Calculated properties

crystal, system, theory, remark, result
"methylated amorphous SiO2 (a model of SiOCH), with 2.8 Si-CH3 and 1.4 OH per nm²", "reaction [C6H14Si]H* + RuO4 → [C6H14Si]ORuO2(OH)* at a full inhibitor layer of butyl(dimethylamino)dimethylsilane (bound by SiMe2(nBu)(NMe2) + H* → SiC6H15* + C2H7N; 0.7 per nm²), 1.45 nm² cell", rev-vdW-DF2//r2SCAN+rVV10, not checked against measurements; one patch of a glass that a learned potential made; the slab may have a lower form, apparent barrier (transition state vs. separated reactants) 0.61 eV; activation energy from the adsorbed state 0.96 eV; adsorbed-product state energy with respect to the isolated reactants -1.00 eV
bare Cu(111), "reaction [C2H5S]* + HfCl4 → Cl* + [C2H5S]HfCl3 at a full inhibitor layer of ethanethiol (bound by EtSH → C2H5S* + ½ H2; 6.1 per nm²), 1.48 nm² cell", r2SCAN+rVV10, not checked against measurements; a lower path may exist; the top may be a constrained point on the way into the layer, apparent barrier (transition state vs. separated reactants) 0.75 eV
amorphous Ta2O5 with 4.7 OH per nm², "reaction O-H* + Hf(NMe2)4 → O-Hf(NMe2)3* + HNMe2 (Hf(NMe2)4 = tetrakis(dimethylamido)hafnium) at a full inhibitor layer of butanethiol (bound by BuSH + OH* → C4H9S* + H2O; 3.1 per nm²), 1.27 nm² cell", ωB97M-V//r2SCAN+rVV10, "not checked against measurements; from a constrained structure, not a true saddle; one patch of a glass that a learned potential made; the slab has a lower form", apparent barrier (transition state vs. separated reactants) -0.83 eV; activation energy from the adsorbed state 1.03 eV
a-Si₃N₄ surface bearing 4.3 NH₂ groups and 4.3 NH groups per nm², "reaction [C5H7O2]* + TiCl4 → Cl* + [C5H7O2]TiCl3 at a full inhibitor layer of acetylacetone (enol) (bound by Hacac + NH2* → C5H7O2* + NH3; 3.4 per nm²), less one molecule per cell,, 1.16 nm² supercell", r2SCAN+rVV10, not checked against measurements; its edge-sharing tetrahedra may be unusually reactive; one patch of a glass that a learned potential made; the slab has a lower form, apparent barrier (transition state vs. separated reactants) 1.63 eV; activation energy from the adsorbed state 2.76 eV; adsorbed-product state energy with respect to the isolated reactants 0.03 eV; reaction energy from the separated reactants to the separated products -0.17 eV
methyl-terminated OSG (SiCOH) with Me/Si = 1.0 (Si₂₂C₂₂O₃₃H₆₆ cell), "reaction Si-CH3 + H2O → Si-OH + CH4 of one molecule with one Si-CH3 bond, lowest among the bonds of this kind examined", r2SCAN on r2SCAN+rVV10 geometries, "barely checked against measurements; the glass is a bond-switching model; probably about 0.2 eV too low, to judge by coupled cluster on molecules", E(TS) − E(free molecule) − E(empty glass) 1.64 eV
clean Ru(0001), "reaction [C4H9S]* + Ru(cymene)(chd) → [C4H9S]Ru(cymene)* + chd (Ru(cymene)(chd) = (1,3-cyclohexadiene)(p-cymene)ruthenium) at a full inhibitor layer of butanethiol (bound by BuSH → C4H9S* + ½ H2; 5.7 per nm²), 1.57 nm² supercell", rev-vdW-DF2//r2SCAN+rVV10, "not checked against measurements; from a constrained structure, not a true saddle", apparent barrier (transition state vs. separated reactants) 7.82 eV; activation energy from the adsorbed state 8.40 eV
a-Al₂O₃ (7.2 OH/nm²), "reaction O-H* + Mo(NtBu)2(NMe2)2 → O-Mo(NtBu)2(NMe2)* + HNMe2 (Mo(NtBu)2(NMe2)2 = bis(tert-butylimido)bis(dimethylamido)molybdenum) at a full inhibitor layer of aniline (bound by aniline + OH* → C6H6N* + H2O; 4.5 per nm²), less one molecule per cell,, 1.11 nm² supercell", HSE06-D3(BJ)//r2SCAN+rVV10, "not checked against measurements; from a constrained structure, not a true saddle; one patch of a glass that a learned potential made; the slab has a lower form", "apparent barrier (transition state vs. separated reactants) 5.70 eV; change in transition-state energy due to the inhibitor (inhibited − uninhibited, most favorable site on each) 6.91 eV"
TiN(100) (clean surface), "reaction Ru(EtCp)(dmpd) → Ru(EtCp)* + dmpd* (Ru(EtCp)(dmpd) = (2,4-dimethylpentadienyl)(ethylcyclopentadienyl)ruthenium) at a full inhibitor layer of acetylacetone (enol) (bound by Hacac → C5H7O2* + ½ H2; 3.4 per nm²), 1.78 nm² supercell", optB88-vdW//r2SCAN+rVV10, "not checked against measurements; a surface atom is drawn up, over an unknown barrier; from a constrained structure, not a true saddle; its electronic state is in doubt", "apparent barrier (transition state vs. separated reactants) 6.17 eV; activation energy from the adsorbed state 6.92 eV; change in transition-state energy due to the inhibitor (inhibited − uninhibited, most favorable site on each) 6.18 eV"
bare C54-TiSi2(001), "reaction Hf(NMe2)4 → C8H23HfN4* + H* (by C-H scission; Hf(NMe2)4 = tetrakis(dimethylamido)hafnium) at a full inhibitor layer of butanal (bound by butanal → C4H7O* + H*; 3.8 per nm²), less one molecule per cell,, 1.57 nm² cell", r2SCAN+rVV10, "not checked against measurements; the inhibitors move aside, over an unknown barrier; the slab has a lower form", "apparent barrier (transition state vs. separated reactants) 0.26 eV; activation energy from the adsorbed state 1.28 eV; change in transition-state energy due to the inhibitor (inhibited − uninhibited, most favorable site on each) 2.72 eV"
a-TiO₂ (4.1 OH/nm²), "reaction O-H* + Ru(EtCp)2 → O-Ru(EtCp)* + EtCpH (Ru(EtCp)2 = bis(ethylcyclopentadienyl)ruthenium) at a full inhibitor layer of (dimethylamino)trimethylsilane (bound by SiMe3(NMe2) + H* → SiC3H9* + C2H7N; 3.4 per nm²), less one molecule per cell,, 1.46 nm² supercell", rev-vdW-DF2//r2SCAN+rVV10, not checked against measurements; one patch of a glass that a learned potential made, "apparent barrier (transition state vs. separated reactants) 1.17 eV; activation energy from the adsorbed state 2.06 eV; change in transition-state energy due to the inhibitor (inhibited − uninhibited, most favorable site on each) 0.72 eV; adsorbed-product state energy with respect to the isolated reactants 0.16 eV; reaction energy from the separated reactants to the separated products 1.51 eV"
"hydrogenated amorphous silicon carbide (a-SiC:H, 42 at.% H, Si₄₀C₄₄H₆₀ cell)", "reaction Si-H + NH3 → Si-NH2 + H2 of one molecule with one Si-H bond, single site chosen for low TS energy, bond length: 1.49 Å, attacked Si coordination: 1 H + 3 C, leaving H coordination: 1 Si", r2SCAN on r2SCAN+rVV10 geometries, "barely checked against measurements; the glass is a bond-switching model; probably about 0.2 eV too low, to judge by coupled cluster on molecules; the highest of 2 saddles", E(TS) − E(free molecule) − E(empty glass) 1.30 eV; E_act with respect to the molecule's most favorable state next to the bond 1.42 eV
clean W(110), "reaction HfCp(NMe2)3 → Hf(C5H5)(NMe2)2* + NMe2* (HfCp(NMe2)3 = (cyclopentadienyl)tris(dimethylamido)hafnium) at a full inhibitor layer of trimethylamine (bound by NMe3 → C3H8N* + ½ H2; 3.4 per nm²), less one molecule per cell,, 1.48 nm² supercell", optB88-vdW//r2SCAN+rVV10, "not checked against measurements; from a constrained structure, not a true saddle; the inhibitors move aside, over an unknown barrier", "apparent barrier (transition state vs. separated reactants) 2.34 eV; activation energy from the adsorbed state 3.56 eV; change in transition-state energy due to the inhibitor (inhibited − uninhibited, most favorable site on each) 4.58 eV"
amorphous HfO2 with 6.7 OH per nm², "reaction Hf(NMe2)4 → HfC8H24N4(H)* (in which the surface's O-H bond parts, with what it took from the surface in brackets; Hf(NMe2)4 = tetrakis(dimethylamido)hafnium) at a full inhibitor layer of trimethoxy(phenyl)silane (bound by SiPh(OMe)3 + H* → SiC8H11O2* + CH4O; 2.5 per nm²), 1.19 nm² cell", r2SCAN+rVV10, "not checked against measurements; a surface atom is drawn up, over an unknown barrier; an unconfirmed saddle; one patch of a glass that a learned potential made", "apparent barrier (transition state vs. separated reactants) 0.77 eV; activation energy from the adsorbed state 1.63 eV; change in transition-state energy due to the inhibitor (inhibited − uninhibited, most favorable site on each) 3.22 eV"
clean Pt(111), "reaction MoO2Cl2 → MoO2Cl* + Cl* at a full inhibitor layer of trimethoxy(propyl)silane (bound by Si(nPr)(OMe)3 → SiC6H15O3* + ½ H2; 1.8 per nm²), 1.67 nm² supercell", r2SCAN+rVV10, "not checked against measurements; from a constrained structure, not a true saddle; the top may be a constrained point on the way into the layer", "apparent barrier (transition state vs. separated reactants) -0.56 eV; change in transition-state energy due to the inhibitor (inhibited − uninhibited, most favorable site on each) 1.04 eV"
PSG with a cation fraction P/(P + Si) of 1/9 (model Si₃₂P₄O₇₄), "reaction P=O + H2O → P(OH)-OH of one molecule with one P=O bond, one site chosen for a low-lying TS, bond length 1.45 Å, attacked P neighbors: 4 O, double-bond O neighbors: 1 P", PBE0-D3(BJ) on r2SCAN+rVV10 geometries, "barely checked against measurements; the glass is a bond-switching model; probably about 0.2 eV too low, to judge by coupled cluster on molecules", E(TS) − E(free molecule) − E(empty glass) 0.84 eV; E_act with respect to the molecule's most favorable state next to the bond 1.32 eV
"amorphous WO₃ slab with a surface OH density of 4.1 per nm², modeling the native oxide on tungsten", "reaction [C4H10O3P]* + Ru(tmm)(CO)3 → [C4H10O3P]Ru(tmm)(CO)2* + CO (Ru(tmm)(CO)3 = tricarbonyl(trimethylenemethane)ruthenium) at a full inhibitor layer of butylphosphonic acid (bound by BuPO3H2 + OH* → PC4H10O3* + H2O; 1.4 per nm²), 1.46 nm² supercell", r2SCAN+rVV10, "not checked against measurements; from a constrained structure, not a true saddle; its electronic state is in doubt; may be too low, as electrons probably enter the slab's coarsely sampled conduction band; one patch of a glass that a learned potential made", apparent barrier (transition state vs. separated reactants) 1.39 eV; activation energy from the adsorbed state 2.13 eV